Relaxed structures from a DFT study of Al substituting for Si at the coincidence interface of tetragonal WSi2(110) with Ta-terminated WC-type TaN(0001)

They can include metastable forms and reference structures, such as a clean host or a free molecule. Learned potentials proposed many of the starting structures, and made any amorphous part.

A periodic cell (AlN27Si47Ta36W24), relaxed in r2SCAN with the first 30 atoms held:
135
Lattice="9.0291 0 0 4.4596 7.8509 0 -0.1231 0.2119 24.719" pbc="T T T"
Si 3.441 1.453 0.026
Si 12.507 6.702 0.018
N 5.983 5.327 20.612
N 1.55 2.692 20.703
N 4.555 2.67 20.68
N 7.56 2.696 20.681
N 3.017 5.288 20.718
N 9.033 5.284 20.68
N 4.517 7.924 20.723
N 7.547 7.917 20.694
N 10.522 7.92 20.73
Ta 7.423 4.5 22.035
Ta 6.108 1.781 22.132
Ta 4.52 4.399 22.071
Ta 9.045 6.99 22.148
Ta 6.052 7.072 22.096
Ta 3.102 1.817 22.225
Ta 9.1 1.89 22.154
Ta 10.508 4.349 22.18
Ta 12.052 7.009 22.234
Si 5.632 5.585 24.294
Si 10.167 2.918 24.442
Si 5.564 3.06 24.399
Si 10.132 5.704 24.447
Si 7.736 6.951 24.427
W 5.571 0.404 24.542
Si 7.836 1.638 24.463
W 3.317 4.338 24.533
W 1.064 0.369 24.561
W 7.966 4.25 24.55
Si 6.856 3.444 2.026
Si 4.583 4.748 2.048
Si 2.319 0.808 2.124
Si 6.849 0.827 2.063
W 4.602 2.145 2.078
W 9.11 2.12 2.082
Si 2.325 3.446 2.061
Si 9.092 4.743 2.054
W 6.83 6.049 2.063
W 11.325 6.055 2.089
Si 4.574 7.369 2.126
Si 9.065 7.364 2.063
W 5.727 0.167 4.339
Si 7.986 1.485 4.338
Si 10.212 2.779 4.339
W 3.446 4.092 4.334
W 7.96 4.091 4.339
Si 5.705 5.399 4.331
Si 7.932 6.697 4.329
W 1.216 0.162 4.357
Si 3.476 1.483 4.353
Si 5.71 2.781 4.355
Si 10.211 5.401 4.359
Si 12.442 6.701 4.359
Si 2.322 0.815 6.638
Si 6.846 0.816 6.605
W 4.582 2.121 6.611
W 9.097 2.124 6.616
Si 2.316 3.434 6.601
Si 6.843 3.437 6.623
Si 4.553 4.734 6.604
Si 9.069 4.733 6.626
W 6.809 6.055 6.592
W 11.328 6.052 6.615
Si 4.553 7.37 6.63
Si 9.073 7.365 6.608
W 3.443 4.083 8.834
Si 5.695 5.406 8.834
Si 7.905 6.686 8.832
W 1.206 0.165 8.895
W 5.73 0.156 8.864
Si 3.448 1.473 8.916
Si 7.972 1.476 8.92
Si 5.703 2.763 8.9
Si 10.209 2.781 8.93
W 7.938 4.098 8.87
Si 10.21 5.383 8.912
Si 12.451 6.713 8.913
Si 4.543 4.759 10.929
Si 9.015 7.319 10.927
W 9.023 2.223 11.12
W 6.769 6.013 11.125
W 4.608 2.033 11.155
Al 2.381 3.396 11.229
Si 6.75 3.442 11.224
Si 9.048 4.799 11.249
W 11.333 6.053 11.157
Si 2.3 0.728 11.281
Si 6.868 0.749 11.254
Si 4.546 7.394 11.375
Ta 4.521 4.455 13.437
Ta 6.093 1.876 13.545
Ta 7.627 4.433 13.535
Ta 10.466 4.456 13.537
Ta 9.067 7.113 13.457
Ta 9.119 1.695 13.65
Ta 3.042 1.846 13.56
Ta 6.063 7.061 13.592
Ta 12.03 7.066 13.608
N 1.54 2.701 15.02
N 4.561 2.688 14.955
N 7.585 2.692 15.004
N 3.016 5.317 14.967
N 6.054 5.316 14.968
N 9.061 5.32 14.991
N 7.545 7.947 15
N 10.534 7.944 15.002
N 4.521 7.874 15.074
Ta 3.055 1.825 16.418
Ta 6.07 1.825 16.41
Ta 9.077 1.812 16.443
Ta 4.542 4.436 16.376
Ta 7.551 4.437 16.393
Ta 10.563 4.436 16.41
Ta 6.032 7.046 16.425
Ta 12.046 7.047 16.439
Ta 9.041 7.061 16.397
N 4.55 2.689 17.835
N 7.562 2.688 17.844
N 3.027 5.306 17.845
N 6.032 5.303 17.82
N 9.051 5.313 17.833
N 7.534 7.928 17.846
N 1.549 2.689 17.862
N 4.509 7.92 17.868
N 10.533 7.921 17.851
Ta 4.529 4.434 19.245
Ta 7.539 4.434 19.243
Ta 3.058 1.813 19.292
Ta 6.065 1.815 19.274
Ta 9.07 1.813 19.296
Ta 10.554 4.434 19.287
Ta 9.036 7.044 19.277
Ta 12.041 7.049 19.307
Ta 6.019 7.055 19.264

A periodic cell (AlN27Si47Ta36W24), relaxed in r2SCAN with the first 30 atoms held:
135
Lattice="9.0291 0 0 4.4596 7.8509 0 -0.1231 0.2119 24.719" pbc="T T T"
Si 3.441 1.453 0.026
Si 12.507 6.702 0.018
N 5.983 5.327 20.612
N 1.55 2.692 20.703
N 4.555 2.67 20.68
N 7.56 2.696 20.681
N 3.017 5.288 20.718
N 9.033 5.284 20.68
N 4.517 7.924 20.723
N 7.547 7.917 20.694
N 10.522 7.92 20.73
Ta 7.423 4.5 22.035
Ta 6.108 1.781 22.132
Ta 4.52 4.399 22.071
Ta 9.045 6.99 22.148
Ta 6.052 7.072 22.096
Ta 3.102 1.817 22.225
Ta 9.1 1.89 22.154
Ta 10.508 4.349 22.18
Ta 12.052 7.009 22.234
Si 5.632 5.585 24.294
Si 10.167 2.918 24.442
Si 5.564 3.06 24.399
Si 10.132 5.704 24.447
Si 7.736 6.951 24.427
W 5.571 0.404 24.542
Si 7.836 1.638 24.463
W 3.317 4.338 24.533
W 1.064 0.369 24.561
W 7.966 4.25 24.55
Si 6.864 3.442 2.027
Si 4.593 4.746 2.048
Si 2.329 0.805 2.125
Si 6.857 0.825 2.063
W 4.611 2.143 2.077
W 9.119 2.118 2.082
Si 2.334 3.444 2.062
Si 9.101 4.741 2.053
W 6.839 6.047 2.063
W 11.334 6.053 2.09
Si 4.583 7.367 2.125
Si 9.074 7.362 2.065
W 5.744 0.164 4.341
Si 8.002 1.48 4.34
Si 10.228 2.775 4.341
W 3.464 4.088 4.335
W 7.976 4.088 4.338
Si 5.722 5.395 4.332
Si 7.949 6.693 4.33
W 1.233 0.157 4.356
Si 3.493 1.479 4.353
Si 5.728 2.778 4.354
Si 10.228 5.398 4.359
Si 12.459 6.698 4.359
Si 2.345 0.808 6.631
Si 6.873 0.812 6.614
W 4.607 2.117 6.614
W 9.122 2.118 6.612
Si 2.343 3.431 6.599
Si 6.867 3.428 6.625
Si 4.577 4.73 6.606
Si 9.093 4.726 6.625
W 6.833 6.048 6.595
W 11.352 6.047 6.614
Si 4.575 7.365 6.631
Si 9.1 7.359 6.612
Si 5.738 5.391 8.843
Si 7.936 6.68 8.837
W 5.769 0.148 8.88
W 1.232 0.156 8.877
Si 3.482 1.453 8.895
Si 5.725 2.757 8.916
Si 10.251 2.775 8.904
W 3.457 4.075 8.859
W 7.988 4.089 8.852
Si 10.233 5.382 8.901
Si 12.481 6.705 8.911
Si 8.007 1.482 8.958
Si 4.602 4.767 10.929
Si 9.045 7.314 10.931
W 4.577 2.028 11.146
W 9.209 2.209 11.127
W 6.805 6.053 11.131
Si 2.346 0.717 11.236
Si 2.444 3.415 11.236
Al 6.794 3.393 11.23
Si 9.034 4.794 11.248
W 11.367 6.007 11.153
Si 6.905 0.751 11.299
Si 4.565 7.396 11.374
Ta 4.523 4.451 13.433
Ta 2.981 1.85 13.535
Ta 10.467 4.431 13.505
Ta 9.062 7.112 13.459
Ta 6.036 1.86 13.569
Ta 7.628 4.454 13.564
Ta 12.01 7.047 13.61
Ta 6.039 7.086 13.586
Ta 9.023 1.705 13.657
N 1.508 2.693 15.006
N 4.535 2.689 14.954
N 7.551 2.701 15.019
N 3.007 5.311 14.968
N 6.043 5.321 14.963
N 9.056 5.319 14.99
N 10.516 7.939 15.011
N 7.524 7.953 14.992
N 4.501 7.877 15.073
Ta 3.039 1.825 16.409
Ta 6.053 1.826 16.418
Ta 9.059 1.813 16.446
Ta 4.528 4.436 16.375
Ta 7.538 4.44 16.4
Ta 10.551 4.434 16.402
Ta 6.019 7.049 16.422
Ta 12.034 7.045 16.441
Ta 9.029 7.062 16.397
N 4.538 2.69 17.835
N 7.551 2.689 17.848
N 3.017 5.305 17.843
N 6.021 5.304 17.821
N 9.044 5.313 17.832
N 7.525 7.929 17.843
N 1.539 2.69 17.858
N 4.5 7.92 17.868
N 10.523 7.92 17.854
Ta 4.524 4.434 19.244
Ta 7.534 4.435 19.245
Ta 3.053 1.813 19.29
Ta 6.06 1.815 19.276
Ta 9.065 1.813 19.296
Ta 10.55 4.434 19.285
Ta 9.031 7.045 19.276
Ta 12.036 7.049 19.308
Ta 6.014 7.056 19.263

A periodic cell (N27Si48Ta36W24), relaxed in r2SCAN with the first 30 atoms held:
135
Lattice="9.0291 0 0 4.4596 7.8509 0 -0.1231 0.2119 24.719" pbc="T T T"
Si 3.441 1.453 0.026
Si 12.507 6.702 0.018
N 5.983 5.327 20.612
N 1.55 2.692 20.703
N 4.555 2.67 20.68
N 7.56 2.696 20.681
N 3.017 5.288 20.718
N 9.033 5.284 20.68
N 4.517 7.924 20.723
N 7.547 7.917 20.694
N 10.522 7.92 20.73
Ta 7.423 4.5 22.035
Ta 6.108 1.781 22.132
Ta 4.52 4.399 22.071
Ta 9.045 6.99 22.148
Ta 6.052 7.072 22.096
Ta 3.102 1.817 22.225
Ta 9.1 1.89 22.154
Ta 10.508 4.349 22.18
Ta 12.052 7.009 22.234
Si 5.632 5.585 24.294
Si 10.167 2.918 24.442
Si 5.564 3.06 24.399
Si 10.132 5.704 24.447
Si 7.736 6.951 24.427
W 5.571 0.404 24.542
Si 7.836 1.638 24.463
W 3.317 4.338 24.533
W 1.064 0.369 24.561
W 7.966 4.25 24.55
Si 6.862 3.448 2.027
Si 4.59 4.752 2.049
Si 2.325 0.811 2.125
Si 6.855 0.831 2.063
W 4.608 2.149 2.081
W 9.116 2.124 2.087
Si 2.332 3.45 2.062
Si 9.099 4.747 2.054
W 6.836 6.053 2.069
W 11.332 6.059 2.093
Si 4.581 7.373 2.126
Si 9.072 7.368 2.065
W 5.739 0.175 4.347
Si 7.998 1.492 4.34
Si 10.224 2.786 4.342
W 3.458 4.1 4.341
W 7.972 4.099 4.344
Si 5.718 5.407 4.334
Si 7.943 6.704 4.331
W 1.227 0.169 4.362
Si 3.488 1.491 4.354
Si 5.722 2.789 4.355
Si 10.223 5.409 4.361
Si 12.454 6.709 4.36
Si 2.337 0.825 6.636
Si 6.865 0.828 6.612
W 4.599 2.133 6.619
W 9.115 2.136 6.622
Si 2.337 3.447 6.606
Si 6.861 3.446 6.627
Si 4.568 4.745 6.607
Si 9.085 4.743 6.625
W 6.826 6.064 6.604
W 11.346 6.062 6.625
Si 4.569 7.382 6.633
Si 9.092 7.377 6.613
Si 5.718 5.423 8.841
Si 7.928 6.702 8.842
W 1.225 0.184 8.897
W 5.758 0.175 8.885
Si 3.472 1.479 8.902
Si 8.001 1.494 8.941
Si 5.722 2.78 8.903
Si 10.236 2.796 8.913
W 3.45 4.09 8.873
W 7.964 4.108 8.879
Si 10.225 5.404 8.905
Si 12.472 6.725 8.918
Si 4.591 4.796 10.95
Si 9.037 7.355 10.941
W 4.594 2.087 11.141
W 9.123 2.27 11.135
W 6.798 6.036 11.122
Si 2.427 3.434 11.24
Si 6.786 3.446 11.224
Si 9.049 4.841 11.245
W 11.36 6.035 11.152
Si 2.328 0.734 11.261
Si 6.901 0.77 11.29
Si 4.558 7.43 11.395
Ta 3.004 1.854 13.539
Ta 7.625 4.421 13.532
Ta 10.459 4.431 13.506
Ta 4.505 4.459 13.453
Ta 9.06 7.091 13.461
Ta 6.05 1.874 13.555
Ta 12.005 7.049 13.617
Ta 6.056 7.063 13.59
Ta 9.066 1.672 13.65
N 1.514 2.687 15.005
N 4.541 2.679 14.957
N 7.566 2.684 15.005
N 3.006 5.304 14.969
N 6.038 5.306 14.963
N 9.053 5.312 14.983
N 7.529 7.944 14.991
N 10.519 7.934 15.007
N 4.505 7.864 15.075
Ta 3.043 1.817 16.41
Ta 6.057 1.817 16.412
Ta 9.063 1.805 16.443
Ta 4.531 4.428 16.379
Ta 7.54 4.431 16.391
Ta 10.552 4.427 16.401
Ta 6.022 7.04 16.423
Ta 12.035 7.039 16.442
Ta 9.03 7.054 16.396
N 4.541 2.684 17.834
N 7.554 2.684 17.843
N 3.018 5.3 17.843
N 6.025 5.298 17.819
N 9.044 5.307 17.829
N 7.527 7.924 17.843
N 1.541 2.685 17.857
N 4.502 7.915 17.867
N 10.525 7.916 17.852
Ta 4.525 4.431 19.245
Ta 7.535 4.432 19.243
Ta 3.054 1.81 19.29
Ta 6.061 1.812 19.274
Ta 9.066 1.811 19.295
Ta 10.55 4.431 19.285
Ta 9.032 7.042 19.276
Ta 12.037 7.046 19.308
Ta 6.015 7.053 19.263

A slab (AlN27Si47Ta36W24), relaxed in r2SCAN with the first 30 atoms held:
135
Lattice="9.0291 0 0 4.4596 7.8509 0 0 0 35.37" pbc="T T F"
N 3.087 0.066 13.647
N 4.555 2.67 13.633
N 7.56 2.696 13.634
N 5.983 5.327 13.565
N 9.033 5.284 13.633
N 0.057 0.073 13.676
N 6.062 0.069 13.683
N 1.55 2.692 13.656
N 3.017 5.288 13.671
Ta 4.52 4.399 15.024
Ta 7.423 4.5 14.988
Ta 6.052 7.072 15.049
Ta 6.108 1.781 15.085
Ta 9.1 1.89 15.107
Ta 10.508 4.349 15.133
Ta 9.045 6.99 15.101
Ta 3.102 1.817 15.178
Ta 12.052 7.009 15.187
Si 5.632 5.585 17.247
Si 7.836 1.638 17.416
Si 10.167 2.918 17.395
Si 5.564 3.06 17.352
Si 10.132 5.704 17.4
Si 7.736 6.951 17.38
W 1.064 0.369 17.514
W 5.571 0.404 17.495
W 7.966 4.25 17.503
W 3.317 4.338 17.486
Si 3.318 1.665 17.698
Si 12.384 6.914 17.69
Ta 3.048 1.815 6.507
Ta 6.058 1.813 6.505
Ta 9.068 1.814 6.508
Ta 4.533 4.432 6.502
Ta 7.545 4.431 6.5
Ta 10.555 4.432 6.508
Ta 9.032 7.049 6.506
Ta 12.04 7.049 6.509
Ta 6.021 7.05 6.503
N 0.047 0.07 7.974
N 3.06 0.07 7.971
N 6.07 0.068 7.974
N 1.536 2.686 7.975
N 4.545 2.684 7.97
N 7.556 2.684 7.97
N 3.02 5.305 7.973
N 6.031 5.304 7.964
N 9.044 5.304 7.97
Ta 7.542 4.43 9.348
Ta 3.046 1.812 9.363
Ta 6.055 1.812 9.359
Ta 9.066 1.813 9.363
Ta 4.53 4.43 9.351
Ta 10.552 4.43 9.363
Ta 6.018 7.049 9.354
Ta 9.03 7.048 9.361
Ta 12.037 7.048 9.368
N 0.042 0.069 10.807
N 3.061 0.074 10.802
N 6.072 0.065 10.808
N 1.539 2.682 10.812
N 4.541 2.679 10.798
N 7.556 2.681 10.795
N 3.016 5.309 10.805
N 6.028 5.305 10.781
N 9.045 5.303 10.796
Ta 3.053 1.81 12.245
Ta 6.062 1.812 12.227
Ta 9.066 1.811 12.241
Ta 4.524 4.433 12.204
Ta 7.535 4.431 12.198
Ta 10.55 4.431 12.242
Ta 9.032 7.042 12.232
Ta 6.013 7.054 12.212
Ta 12.038 7.048 12.255
Si 6.731 1.041 19.738
W 4.484 2.36 19.748
Si 2.207 3.659 19.737
Si 6.737 3.658 19.701
Si 4.467 4.963 19.725
Si 8.975 4.957 19.729
W 6.712 6.263 19.735
Si 8.946 7.577 19.741
Si 2.203 1.022 19.8
W 8.993 2.333 19.752
W 11.207 6.269 19.761
Si 4.455 7.581 19.8
W 1.103 0.377 22.028
W 5.613 0.382 22.012
Si 3.362 1.697 22.029
Si 7.868 1.697 22.015
Si 5.6 2.998 22.031
Si 10.102 2.996 22.017
W 3.335 4.309 22.008
W 7.847 4.306 22.008
Si 5.593 5.614 22.016
Si 10.096 5.617 22.038
Si 7.821 6.913 22.012
Si 12.331 6.918 22.034
Si 2.224 1.031 24.3
Si 6.737 1.032 24.303
W 4.476 2.342 24.276
W 8.986 2.341 24.276
Si 2.212 3.653 24.287
Si 6.726 3.652 24.299
Si 4.454 4.958 24.288
Si 8.963 4.956 24.295
W 6.705 6.268 24.273
W 11.217 6.268 24.279
Si 4.437 7.577 24.307
Si 8.958 7.58 24.304
W 1.101 0.374 26.53
W 5.603 0.371 26.528
W 3.334 4.305 26.502
W 7.841 4.306 26.529
Si 3.355 1.694 26.584
Si 7.871 1.692 26.612
Si 5.592 2.981 26.605
Si 10.106 2.992 26.564
Si 5.586 5.616 26.573
Si 10.1 5.613 26.582
Si 7.823 6.918 26.583
Si 12.325 6.923 26.607
W 4.421 2.383 28.732
W 9.04 2.372 28.72
W 11.228 6.2 28.732
W 6.708 6.27 28.711
Si 2.206 1.002 28.848
Si 2.233 3.665 28.8
Si 4.444 4.952 28.831
Si 8.932 4.957 28.848
Si 6.766 3.659 28.882
Si 4.467 7.609 28.882
Si 9.02 7.615 28.894
Al 6.734 1.03 29.007

A slab (AlN27Si47Ta36W24), relaxed in r2SCAN with the first 30 atoms held:
135
Lattice="9.0291 0 0 4.4596 7.8509 0 0 0 35.37" pbc="T T F"
N 3.087 0.066 13.647
N 4.555 2.67 13.633
N 7.56 2.696 13.634
N 5.983 5.327 13.565
N 9.033 5.284 13.633
N 0.057 0.073 13.676
N 6.062 0.069 13.683
N 1.55 2.692 13.656
N 3.017 5.288 13.671
Ta 4.52 4.399 15.024
Ta 7.423 4.5 14.988
Ta 6.052 7.072 15.049
Ta 6.108 1.781 15.085
Ta 9.1 1.89 15.107
Ta 10.508 4.349 15.133
Ta 9.045 6.99 15.101
Ta 3.102 1.817 15.178
Ta 12.052 7.009 15.187
Si 5.632 5.585 17.247
Si 7.836 1.638 17.416
Si 10.167 2.918 17.395
Si 5.564 3.06 17.352
Si 10.132 5.704 17.4
Si 7.736 6.951 17.38
W 1.064 0.369 17.514
W 5.571 0.404 17.495
W 7.966 4.25 17.503
W 3.317 4.338 17.486
Si 3.318 1.665 17.698
Si 12.384 6.914 17.69
Al 7.558 0.932 4.513
Ta 3.046 1.824 6.512
Ta 5.995 1.85 6.499
Ta 9.126 1.849 6.5
Ta 4.523 4.425 6.508
Ta 10.562 4.425 6.513
Ta 7.545 4.458 6.495
Ta 6.043 7.037 6.498
Ta 9.013 7.038 6.5
Ta 12.04 6.976 6.503
N 7.555 2.697 7.95
N 0.058 0.063 7.954
N 3.06 0.065 7.966
N 6.058 0.062 7.955
N 1.552 2.695 7.978
N 4.528 2.694 7.974
N 3.02 5.285 7.976
N 6.035 5.306 7.96
N 9.039 5.306 7.965
Ta 3.046 1.81 9.371
Ta 6.059 1.81 9.354
Ta 9.062 1.81 9.358
Ta 4.532 4.431 9.36
Ta 7.542 4.429 9.351
Ta 10.55 4.431 9.371
Ta 6.018 7.049 9.356
Ta 9.03 7.048 9.363
Ta 12.037 7.052 9.363
N 0.041 0.07 10.802
N 3.061 0.072 10.801
N 6.074 0.066 10.803
N 1.538 2.681 10.81
N 4.543 2.678 10.797
N 7.556 2.68 10.79
N 3.016 5.31 10.804
N 6.029 5.306 10.781
N 9.043 5.303 10.796
Ta 3.053 1.81 12.246
Ta 6.063 1.812 12.225
Ta 9.066 1.81 12.239
Ta 4.524 4.433 12.206
Ta 7.535 4.431 12.198
Ta 10.55 4.431 12.243
Ta 9.032 7.042 12.232
Ta 6.014 7.054 12.213
Ta 12.038 7.048 12.254
Si 6.732 1.043 19.738
W 4.485 2.361 19.748
Si 2.207 3.66 19.738
Si 6.737 3.659 19.702
Si 4.467 4.964 19.726
Si 8.975 4.959 19.73
W 6.711 6.264 19.735
Si 8.946 7.578 19.74
Si 2.204 1.024 19.8
W 8.994 2.335 19.752
W 11.207 6.27 19.76
Si 4.455 7.582 19.8
W 1.103 0.381 22.028
W 5.614 0.385 22.009
Si 3.363 1.7 22.03
Si 7.869 1.7 22.015
Si 5.6 3 22.031
Si 10.103 2.998 22.02
W 3.334 4.311 22.009
W 7.849 4.307 22.008
Si 5.591 5.615 22.016
Si 10.097 5.619 22.039
Si 7.822 6.916 22.01
Si 12.331 6.921 22.034
Si 2.226 1.037 24.299
Si 6.737 1.036 24.292
W 8.984 2.343 24.284
W 4.472 2.354 24.275
Si 2.211 3.656 24.3
Si 6.724 3.654 24.3
Si 4.45 4.959 24.291
Si 8.966 4.96 24.294
W 6.701 6.269 24.263
W 11.223 6.264 24.277
Si 4.435 7.579 24.308
Si 8.961 7.585 24.303
W 1.107 0.378 26.52
W 5.591 0.369 26.483
W 3.329 4.307 26.532
W 7.844 4.315 26.519
Si 3.361 1.697 26.591
Si 7.85 1.683 26.62
Si 5.614 2.967 26.613
Si 10.096 2.991 26.595
Si 5.575 5.614 26.559
Si 10.103 5.623 26.59
Si 7.833 6.929 26.56
Si 12.32 6.955 26.615
W 8.975 2.338 28.728
W 4.484 2.362 28.736
W 6.722 6.282 28.666
W 11.237 6.272 28.736
Si 2.211 0.995 28.843
Si 2.23 3.668 28.832
Si 4.474 4.974 28.839
Si 8.926 4.971 28.842
Si 9.004 7.61 28.839
Si 6.743 3.722 28.873
Si 4.506 7.565 28.874

A slab (AlN27Si47Ta36W24), relaxed in r2SCAN with the first 30 atoms held:
135
Lattice="9.0291 0 0 4.4596 7.8509 0 0 0 35.37" pbc="T T F"
N 3.087 0.066 13.647
N 4.555 2.67 13.633
N 7.56 2.696 13.634
N 5.983 5.327 13.565
N 9.033 5.284 13.633
N 0.057 0.073 13.676
N 6.062 0.069 13.683
N 1.55 2.692 13.656
N 3.017 5.288 13.671
Ta 4.52 4.399 15.024
Ta 7.423 4.5 14.988
Ta 6.052 7.072 15.049
Ta 6.108 1.781 15.085
Ta 9.1 1.89 15.107
Ta 10.508 4.349 15.133
Ta 9.045 6.99 15.101
Ta 3.102 1.817 15.178
Ta 12.052 7.009 15.187
Si 5.632 5.585 17.247
Si 7.836 1.638 17.416
Si 10.167 2.918 17.395
Si 5.564 3.06 17.352
Si 10.132 5.704 17.4
Si 7.736 6.951 17.38
W 1.064 0.369 17.514
W 5.571 0.404 17.495
W 7.966 4.25 17.503
W 3.317 4.338 17.486
Si 3.318 1.665 17.698
Si 12.384 6.914 17.69
Ta 3.048 1.815 6.507
Ta 6.058 1.813 6.506
Ta 9.068 1.814 6.508
Ta 4.533 4.432 6.502
Ta 7.545 4.431 6.501
Ta 10.555 4.432 6.508
Ta 6.021 7.05 6.504
Ta 9.032 7.049 6.507
Ta 12.04 7.049 6.51
N 0.047 0.07 7.974
N 3.06 0.07 7.972
N 6.07 0.068 7.975
N 1.536 2.686 7.976
N 4.545 2.684 7.971
N 7.556 2.684 7.97
N 3.02 5.305 7.973
N 6.031 5.304 7.965
N 9.044 5.304 7.97
Ta 7.542 4.43 9.349
Ta 3.046 1.812 9.363
Ta 6.055 1.812 9.359
Ta 9.066 1.813 9.364
Ta 4.53 4.43 9.352
Ta 10.552 4.43 9.363
Ta 6.018 7.049 9.354
Ta 9.03 7.048 9.361
Ta 12.037 7.048 9.368
N 0.042 0.069 10.807
N 3.061 0.074 10.802
N 6.072 0.065 10.808
N 1.539 2.682 10.812
N 4.541 2.679 10.799
N 7.556 2.681 10.796
N 3.016 5.309 10.805
N 6.028 5.305 10.781
N 9.045 5.303 10.796
Ta 3.053 1.81 12.245
Ta 6.062 1.811 12.227
Ta 9.066 1.81 12.241
Ta 4.524 4.433 12.204
Ta 7.534 4.431 12.198
Ta 10.55 4.431 12.242
Ta 9.032 7.042 12.232
Ta 6.013 7.054 12.212
Ta 12.038 7.048 12.256
Si 6.732 1.043 19.738
W 4.485 2.361 19.745
Si 2.208 3.661 19.739
Si 6.737 3.659 19.703
Si 4.468 4.964 19.727
Si 8.975 4.959 19.729
W 6.711 6.265 19.733
Si 8.946 7.578 19.743
Si 2.204 1.024 19.8
W 8.993 2.334 19.75
W 11.207 6.27 19.759
Si 4.455 7.583 19.8
W 1.103 0.38 22.028
W 5.613 0.388 22.009
Si 3.362 1.701 22.029
Si 7.868 1.7 22.017
Si 5.6 3.001 22.032
Si 10.103 3 22.017
W 3.337 4.309 22.006
W 7.847 4.308 22.004
Si 5.592 5.614 22.02
Si 10.095 5.618 22.038
Si 7.821 6.914 22.011
Si 12.333 6.921 22.033
Si 2.227 1.038 24.3
Si 6.742 1.022 24.309
W 4.479 2.349 24.273
W 8.988 2.35 24.272
Si 2.211 3.656 24.294
Si 6.728 3.657 24.294
Si 4.444 4.972 24.307
Si 8.966 4.961 24.299
W 6.708 6.269 24.273
W 11.202 6.261 24.251
Si 4.444 7.584 24.314
Si 8.953 7.582 24.293
W 1.131 0.401 26.541
W 5.582 0.402 26.535
W 3.331 4.27 26.535
W 7.851 4.312 26.534
Si 3.361 1.698 26.586
Si 7.881 1.696 26.581
Si 5.596 2.999 26.586
Si 10.105 3.003 26.585
Si 5.591 5.63 26.581
Si 10.13 5.639 26.598
Si 7.826 6.918 26.586
Al 12.351 6.931 26.588
W 4.48 2.35 28.729
W 8.986 2.351 28.723
W 6.707 6.267 28.723
Si 6.709 0.993 28.844
Si 4.401 4.959 28.845
W 11.183 6.251 28.787
Si 2.19 1.017 28.872
Si 2.242 3.658 28.865
Si 6.754 3.673 28.871
Si 8.932 4.941 28.872
Si 4.47 7.6 28.867
Si 8.972 7.609 28.865
